Simulation summary

[DFT (r2SCAN)] trigonal HfSiC2 [P3m1], N on the C site (N_C) (next to 1 Si), site fraction 1/16: substitution energy = -2.53 eV
[PET-OMat-S (machine-learned potential)] trigonal NbSi3C4 [P3m1], Al on the Si site (Al_Si) (site 2 of 3), site fraction 1/12: substitution energy = 0.41 eV
[DFT (r2SCAN)] CoCuAl2 [Cmmm], Au substituting for Cu (next to 6 Al and 4 Co), 1 in 9: substitution energy = 0.14 eV
[PET-OMAD-S (machine-learned potential)] tetragonal dicopper sulfide (Cu2S) [I41/amd], Cl on the S site (Cl_S), +0.75% biaxial strain in the (001) plane, 1/8 doping: substitution energy = 0.90 eV
[LAK] orthorhombic AlB2P2As [Imm2], Si on the Al site (Si_Al), site fraction 1/5 (remark: doubtful: it includes the strain energy of another functional's geometry): substitution energy = 1.61 eV
[PET-OMat-S (machine-learned potential)] TiTaC2 [R-3m], Nb substituting for Ta, 1 in 7: substitution energy = 0.33 eV
[PET-OMAD-S+D3(BJ) (machine-learned potential)] monoclinic HgZnCd2SSe3 [Pm], Sb on the Se site (Sb_Se) (next to 1 Cd, 2 Hg and 1 Zn), site fraction 1/12: substitution energy = 1.63 eV
[MACE-MPA-0 (machine-learned potential)] w-boron nitride [P63mc], C on the N site (C_N), site fraction 1/18: substitution energy = 2.92 eV
[DFT (LDA)] GeSi3O8 [C2], Sn substituting for Si (site 1 of 2), 1 in 6 (remark: doubtful: it includes the strain energy of another functional's geometry): substitution energy = 5.24 eV
[PET-OMAD-S (machine-learned potential)] FeSi-type RuSi [P213], Ge substituting for Si, 1 in 16: substitution energy = 0.83 eV
[optB88-vdW] trigonal SnTiS2Te2 [P3m1], Sb on the Sn site (Sb_Sn), site fraction 1/4 (remark: doubtful: it includes the strain energy of another functional's geometry): substitution energy = 0.47 eV
[PET-OMat-S (machine-learned potential)] CsCl-type RuAl, Mn on the Ru site (Mn_Ru), site fraction 1/16: substitution energy = 0.11 eV
[PET-OMat-S+D3(BJ) (machine-learned potential)] Ga2SeS [P3m1], Cd substituting for Ga (site 4 of 4), 1 in 16: substitution energy = 0.93 eV
[TPSS] cubic dimagnesium germanide, As on the Ge site (As_Ge), site fraction 1/8: substitution energy = -0.55 eV
[PET-OMat-S (machine-learned potential)] ZnAl2 [P-3m1], Ga substituting for Zn, under -3% of biaxial strain in the (0001) plane ({111} on the underlying cubic axes), 1 in 9: substitution energy = 0.17 eV
[MACE-MPA-0 (machine-learned potential)] hexagonal dihafnium sulfide (Hf2S) [P63/mmc], Br on the S site (Br_S), site fraction 1/8: substitution energy = 2.08 eV
[r2SCAN+rVV10] PtTe2 [P-3m1], Br substituting for Te, 1 in 18 (remark: doubtful: it includes the strain energy of another functional's geometry): substitution energy = 0.18 eV
[DFT-PBEsol] monoclinic NbTaSc2O8 [P2], Cd on the Sc site (Cd_Sc) (site 1 of 2), site fraction 1/4: substitution energy = 8.32 eV
[optB88-vdW] TaSe2 [P63/mmc], P substituting for Se, 1 in 16 (remark: doubtful: it includes the strain energy of another functional's geometry): substitution energy = 1.29 eV
[PET-MAD-S 1.6 (machine-learned potential)] HfReS2Se2 [P-6m2], Br substituting for S, 1 in 8 (remark: doubtful: it includes the strain energy of another functional's geometry): substitution energy = 1.17 eV
[DFT-PBEsol] monoclinic SiGe5N8 [Cc], O on the N site (O_N) (site 6 of 8), site fraction 1/16: substitution energy = -0.35 eV
[PBE+D3(BJ)] monoclinic SnGeSiN4 [Pm], Sb on the Sn site (Sb_Sn) (site 1 of 2), site fraction 1/4 (remark: doubtful: it includes the strain energy of another functional's geometry): substitution energy = 1.60 eV
[PET-OMAD-S (machine-learned potential)] niobium(IV) telluride (NbTe2), Sb on the Nb site (Sb_Nb) in a sheet, site fraction 1/12: substitution energy = 2.35 eV
[PBE+D3(BJ)] Au5Sb [R32], Si substituting for Sb, 1 in 4 (remark: doubtful: it includes the strain energy of another functional's geometry): substitution energy = 0.07 eV
[r2SCAN+rVV10] trigonal MoWS2Te2 [P3m1], P on the Te site (P_Te) (next to 3 W), site fraction 1/8 (remark: doubtful: it includes the strain energy of another functional's geometry): substitution energy = 0.08 eV
[DFT-PBE] rhombohedral ZrSiC2 [R3m], Al on the Si site (Al_Si), site fraction 1/7 (remark: doubtful: it includes the strain energy of another functional's geometry): substitution energy = 0.66 eV
[r2SCAN+rVV10] orthorhombic Sn2SSe [Pmn21], Cl on the S site (Cl_S), site fraction 1/8: substitution energy = 0.23 eV
[RPBE] orthorhombic Li4Cl3Br [Cmmm], S on the Cl site (S_Cl) (site 2 of 2), site fraction 1/12 (remark: doubtful: it includes the strain energy of another functional's geometry): substitution energy = 3.22 eV
[MS2] gallium monoselenide (GaSe), I on the Se site (I_Se) in a sheet, site fraction 1/18 (remark: doubtful: it includes the strain energy of another functional's geometry): substitution energy = 2.01 eV
[MACE-MPA-0 (machine-learned potential)] B3 beryllium selenide, Sb on the Se site (Sb_Se), site fraction 1/27: substitution energy = 3.17 eV
[DFT-PBEsol] tetragonal AlIn2Sb3 [I-4m2], Ga on the Al site (Ga_Al), site fraction 1/5: substitution energy = 0.03 eV
[revPBE] CaF2-type cobalt disilicide, Ga on the Si site (Ga_Si), site fraction 1/16 (remark: doubtful: it includes the strain energy of another functional's geometry): substitution energy = 0.72 eV